Calculated properties

## TaMn$_{2}$Ga (P4/mmm)
r2SCAN meta-GGA results
cell parameter a: 4.052 Å
lattice parameter c: 3.346 Å
density ρ: 10.89 g cm⁻³
mean NN distance: 2.628 Å
mean interatomic distance between tantalum and its 14 nearest neighbouring atoms: 2.798 Å

## In$_{3}$AlP$_{2}$As$_{2}$ (P3m1), uniaxially strained by -4.5% along [1-100]
HSE06 hybrid DFT results
cell parameter a: 4.037 Å
lattice parameter c: 13.79 Å
density ρ: 4.826 g cm⁻³
mean NN distance: 2.503 Å
shortest bond length from P to its first coordination sphere: 2.427 Å
first-shell P bond distance (max.): 2.568 Å

## tetragonal yttrium niobate
HSE06 hybrid DFT results
cell parameter a: 5.185 Å
lattice parameter c: 10.97 Å
density ρ: 5.536 g cm⁻³
mean NN distance: 1.940 Å
mean interatomic distance between niobium and its 4 nearest neighbouring atoms: 1.861 Å
experiment: a = 5.16, c = 10.89 Å (fergusonite-(Y), scheelite type), density = 5.7 g/cm³ (fergusonite, tetragonal, natural mineral)

## Cd$_{2}$ZnS$_{3}$ (P3m1)
r2SCAN meta-GGA results
cell parameter a: 4.027 Å
lattice parameter c: 9.985 Å
density ρ: 4.575 g cm⁻³
mean NN distance: 2.436 Å